Ca2 Sr1 Te3 (space group Immm, #71), point defect H_i, optimal growth conditions for forming the defect
functional: r2SCAN+rVV10 with HSE06 band edges
E_f(q = +1, EF = E_VBM): 1.09 eV
E_f(q = -1, EF = E_VBM): 3.19 eV

Lu2 O6 W1 (space group P212121, #19), point defect Lu_i
functional: r2SCAN with HSE06 band edges
remark: further charges may be stable
number of unpaired electrons (q = +3): 0.00
number of unpaired electrons (q = +2): 1
number of unpaired electrons (q = +1): 2

Ba6 Fe8 S15(100) (space group I4/m, #87), S-terminated, with half a layer of Ba, 2 S and 2 Fe beneath, from the bulk band edges
functional: r2SCAN
ionization energy: 4.16 eV

LaAuO3 (space group Pbcm), (110) surface, ending in 2 O over La
functional: r2SCAN
outward relaxation of surface O atoms relative to the slab center: 0.04 Å

O7 Sr1 V3(001) (space group Pmmn, #59), Sr-terminated, with 2 O, O and 2 V beneath
functional: r2SCAN+U
calculated surface band gap: 1.35 eV

ordered ZnGe0.5Si0.5P2 (space group I-4, #82), point defect Al_Ge, optimal growth conditions for forming the defect
functional: r2SCAN with HSE06 band edges
E_form (EF at midgap): 0.00 eV

orthorhombic LaScO3(010), terminated by half a layer of LaO, with O beneath, from the bulk band edges
functional: r2SCAN
electron affinity: 0.08 eV

Mg1 Pt1 Sr2 (space group R3m, #160)
functional: r2SCAN+rVV10
layer strain upon isolation from the bulk: 0.4 %
d_interlayer (bulk): 7.83 Å
closest atomic contact between neighboring layers: 4.49 Å

ordered CuAlTe0.5S1.5 (space group C2, #5), point defect Va_Te
functional: r2SCAN with HSE06 band edges
(2+/0) defect level above the top of the valence band: 0.79 eV
(2+/0) defect level below the bottom of the conduction band: 1.59 eV
(0/-) defect level above the top of the valence band: 1.70 eV
(0/-) defect level below the bottom of the conduction band: 0.68 eV
(-/2-) defect level above the top of the valence band: 2.04 eV
(-/2-) defect level below the bottom of the conduction band: 0.34 eV

beta-CrPO4(112), O-terminated, with O beneath, from the bulk band edges
functional: r2SCAN+U
electron affinity: 5.09 eV

cubic K2Sn2O3(100), K4O2-terminated, with O beneath, from the bulk band edges
functional: HSE06
remark: The ionisation energy lies outside the usual range, so it may be wrong
ionization energy: 1.72 eV

Ca3Al3NbSi2O14 (space group P321), N on O's site, site 6g at 0.09 0.23 0.76, in the growth that favours it most
functional: r2SCAN with HSE06 band edges
E_f(q = +3, EF = E_VBM): -2.27 eV
E_f(q = +2, EF = E_VBM): -1.17 eV
E_f(q = 0, EF = E_VBM): 2.80 eV
E_f(q = -1, EF = E_VBM): 5.04 eV

alpha-CaF2, O_F-Y_Ca complex
functional: HSE06
remark: the host may rearrange around O_F–Y_Ca(-2)
net spin magnetic moment ms at defect charge -2: 0 μB

Ca1 O8 Te1 Zr2 (space group Cmmm, #65), point defect N_O, Wyckoff 4j, x = 0, y = 0.28, z = 0.5
functional: r2SCAN with HSE06 band edges
PL band width W(300 K) for hole capture by the -1 state: 0.67 eV

zinc-blende AlAs (space group F-43m), Si on Al's site next to Si on Al's site
functional: r2SCAN
pair binding energy ((Si_Al–Si_Al)²⁺ from Si_Al⁺ + Si_Al⁺, positive = bound): -0.35 eV

C49 TiSi2, migration of the Si vacancy, path: the easiest
functional: r2SCAN on a learned potential's paths
migration energy barrier: 0.26 eV

beta-Ga2O3 (space group C2/m), S on O's site next to interstitial O
functional: PBE0
remark: S_O–O_i(+2) has rearranged away from the named sites
(2+/0) defect level above the top of the valence band: 2.61 eV

CuIn0.125B0.875S2 (space group I-42d, #122), substitutionally disordered alloy
functional: r2SCAN
enthalpy of mixing: 37.8 meV atom⁻¹
regular solution parameter Ω: 1.381 eV per shared site
crystallographic density Dx: 4.23 g/cm^3
unit-cell volume increase over the Vegard value: 0.1 %

YCoGe (space group Pnma), (101) surface, ending in YGe over Y
functional: r2SCAN
directionally averaged tensile surface stress: 1.5 N/m

Cd2 Se3 Zn1 (space group Imm2, #44), point defect Zn_Cd, optimal growth conditions for forming the defect
functional: r2SCAN+rVV10 with HSE06 band edges
E_f(q = 0, EF = E_VBM): 0.04 eV

Ca1 O5 Si1 Zr1(110) (space group C2/c, #15), O-terminated, with CaSiO, O and O beneath
functional: r2SCAN
surface energy per unit area: 1.40 J/m²

C9H10N4S2 (space group P-1, #2), point defect Va_H, on the 2i (0.13, 0.06, 0.0) site
functional: r2SCAN+rVV10 with HSE06 band edges
remark: further charges may be stable
(0/-) defect level above the top of the valence band: 2.96 eV
(0/-) defect level below the bottom of the conduction band: 1.24 eV

Nb3 Si2(110) (space group P4/mbm, #127), Si-terminated, with Nb beneath and, on the other side, Nb2Si2-terminated, with Si beneath
functional: r2SCAN
surface energy γ̄ (mean of top and bottom surfaces): 2.46 J/m²
isotropic part of the mean tensile surface stress: 2.0 N/m

Ga4 La1 Na1 S8 (space group Fddd, #70), point defect Ga_La, 8b site (0.12, 0.12, 0.62), under growth conditions most favorable to the defect
functional: r2SCAN with HSE06 band edges
remark: further charges may be stable
E_form (EF at midgap): 2.40 eV